According to TASK, tetragonal ordered In$_{0.8}$Al$_{0.2}$N in I$\bar{4}$m2 has a theoretical direct gap E$_g$,dir of 0.928 eV. According to DFT-LDA, triclinic Ca$_2$Ru$_3$O$_8$ in P1 (remark: doubtful: the moment doesn't fit the electron count, so bands are partly filled on this k-mesh) has a maximum local spin moment of 1.002 μB. According to DFT (PBEsol), tetragonal FeNbGe$_2$(1 0 0) surface in P4/nmm (5.4 Å film) has an E$_{surf}$ of 2.0 J/m^2. At the DFT (PBEsol) level, a (100)-oriented slab of CaCo$_2$P$_2$ (about 8 Å thick (on the ordered crystal's own axes), with Mg for the outermost Ca) shows an avg. NN distance r$_{NN}$ of 2.302 angstrom, a distance between the outermost atomic planes of 6.035 angstrom and a nearest-neighbor distance between a substituted site and the rest of the film of 2.724 angstrom. At the PBEsol+DMFT level, monoclinic FeRuGa in Pm shows a theoretical bandgap of 0.0 eV. According to r2SCAN meta-GGA, a neutral Sc-on-Mg antisite in MgScNi4 in F-43m (24-atom cell) has a near-Fermi-level density of states (DOS, window half-width ≈ 0.4 eV) of 0.775 states/eV per atom. According to AM05, trigonal ScIn$_2$N$_3$(11$\bar{2}$0) surface in P3m1 (5.2 Å film) has an E$_{vac}$ − E$_{VBM}$ of 4.3 eV. According to HSE06 hybrid DFT, Y$_{\mathrm{Zr}}^{0}$ in rhombohedral Y$_3$Zr$_3$TaN$_8$ in R$\bar{3}$m (30-atom cell) has a near-Fermi-level density of states (DOS, window half-width ≈ 0.4 eV) of 0.119 states/eV per atom. At the DFT (PBEsol) level, monoclinic Ta$_3$Mo$_8$(0 0 1) surface in C2/m (11.9 Å film) shows a WF of 3.9 eV. According to SCAN+rVV10, Ni$_{\mathrm{Rh}}$ in monoclinic LaRhSb$_2$ in C2/m (1 in 8) has a near-Fermi-level density of states (DOS, window half-width ≈ 0.4 eV) of 0.601 states/eV per atom. According to DFT (PBEsol), tetragonal Rb$_2$NiCl$_5$ in I4mm (remark: without LO-TO splitting) has an ω$_{max}$(Γ) of 361 cm-1. According to M06-SX, Hg$_{\mathrm{Sn}}^{0}$ in triclinic Cs$_2$SnHg$_2$Te$_4$ in P$\bar{1}$ (36-atom cell) has a theoretical largest E$_g$ near the Fermi energy of 1.300 eV and a theoretical energy separation between the highest filled and lowest empty states of 1.300 eV. According to DFT (PBEsol), rhombohedral RbAu$_3$Si(11$\bar{2}$0) surface in R3m (6.8 Å film) has an avg. NN distance r$_{NN}$ of 2.580 angstrom, a vertical distance between the film's topmost and bottommost nuclei of 6.990 angstrom and a minimum distance between any two atoms of 2.343 angstrom. At the DFT-LDA level, a two-dimensional crystal of monoclinic ordered In$_{0.25}$Ga$_{0.75}$Te$_{0.5}$Se$_{0.5}$ in Cm (2 layers) (remark: doubtful) shows a conduction band minimum below the vacuum level of 5.0 eV. At the DFT (PBEsol) level, Ca4LaSe5 in I4/mmm shows a near-Fermi-level density of states (DOS, window half-width ≈ 0.4 eV) of 0.193 states/eV per atom. At the PET-OMat-S (machine-learned potential) level, P$_{\mathrm{Te}}$ (site 2 of 5) in monoclinic ordered Cd$_{0.6}$Hg$_{0.4}$Te in Cm (1 in 15) shows a ΔE$_{sub}$ of 1.1 eV.